DFT results

Sr2CaIrO6 (P21/c) was studied in LDA (remark: not the ground state), where its net magnetic moment μ equals 0.2 Bohr magnetons per atom.